{"formula": "triclinic TlSbSeS", "sg": "No. 2", "xc": "r2SCAN + SOC", "spin-splitting energy ΔE (VB) [meV]": 0.00, "VB spin-splitting coefficient α [eV Å]": 0.00, "spin-orbit-induced spin splitting in the conduction band [meV]": 0.00, "spin-splitting strength α in the conduction band [eV Å]": 0.00}
{"formula": "rhombohedral Np3InRb4S8", "sg": "No. 166", "xc": "r2SCAN+rVV10", "E_form [eV/atom]": -1.70}
{"formula": "monoclinic Sc2Ag5F12", "sg": "No. 12", "xc": "DFT (r2SCAN)", "calculated electronic band gap [eV]": 0.24}
{"formula": "trigonal HfY2As3", "sg": "No. 164", "xc": "DFT (r2SCAN)", "CIELAB lightness L*": 65, "CIE a*": -3, "CIELAB b*": -5, "C* (CIELAB color)": 6}